MACE-MPA-0 (machine-learned potential) run on Al3InO6 (Cm) finished: formation energy = -2.74 eV/atom
r2SCAN+D3(BJ)-ATM run on Sc4GaAl3N8 (Cm), Si substituting for N (site 6 of 8), 1 in 24 finished: net spin moment of the cell = 1 μB, largest spin moment on one atom = 0.068 μB